First-principles data

At the DFT (r2SCAN) level, Al6NP4As [P3m1] shows a crystal density of 2.709 g/cm3, an average nearest-neighbor distance ⟨d_NN⟩ of 2.259 angstrom, an a-axis lattice constant of 3.779 angstrom, a lattice constant c of 18.57 angstrom and an average distance from the Al site to the atoms in its nearest-neighbour shell of 2.316 angstrom.